DFT (r2SCAN) predicts that a 2D sheet of boron nitride (BN) (uniaxially strained by +1.2% along a shortest lattice vector) (remark: without LO-TO splitting) has a highest zone-center phonon frequency of 1355 cm-1.
PBEsol+D3 predicts that In2GaAlO6 [P-6m2] (remark: without LO-TO splitting) has a highest zone-center phonon frequency of 735 cm-1.
DFT (PBE) predicts that a sheet of InSe (+1% biaxial strain in its plane) (remark: without LO-TO splitting) has a highest zone-center phonon frequency of 212 cm-1.
MACE-MPA-0 (machine-learned potential) gives ScInBi2O6 [R3] (remark: without LO-TO splitting) a highest zone-center phonon frequency of 576 cm-1.
DFT (PBEsol) predicts that trigonal YLu2F9 [P-3m1] (remark: without LO-TO splitting) has a highest zone-center phonon frequency of 579 cm-1.
PBE+D3(BJ) gives ReSSe [P63mc] (remark: without LO-TO splitting) a highest zone-center phonon frequency of 362 cm-1.
DFT (PBEsol) gives a 2D sheet of hafnium triselenide (HfSe3) (remark: without LO-TO splitting) a highest zone-center phonon frequency of 281 cm-1.
DFT (PBEsol) gives orthorhombic Al3P2As [Imm2] (fixed Ga3P2As cell) (remark: without LO-TO splitting) a highest zone-center phonon frequency of 440 cm-1.
PET-OMat-S (machine-learned potential) predicts that In5AlSbPAs4 [Pm] (remark: without LO-TO splitting) has a highest zone-center phonon frequency of 333 cm-1.
DFT (r2SCAN) predicts that Mg2C [Fm-3m] (remark: without LO-TO splitting) has a highest zone-center phonon frequency of 419 cm-1.
DFT (LDA) predicts that a sheet of GeSe (+1.5% biaxial strain in its plane) (remark: without LO-TO splitting) has a highest zone-center phonon frequency of 243 cm-1.
SevenNet-0 (machine-learned potential) gives NaCl-type molybdenum mononitride (remark: without LO-TO splitting) a highest zone-center phonon frequency of 302 cm-1.